Computed values

According to r2SCAN, the (010) surface of TiMo8 (C2/m) (6.6 Å film) has a vacuum work function of 4.69 eV.
According to MS-PBEl, VW₄Si₃(101) surface (I4/mcm) (t_film = 10.7 Å) has a vacuum work function of 4.39 eV.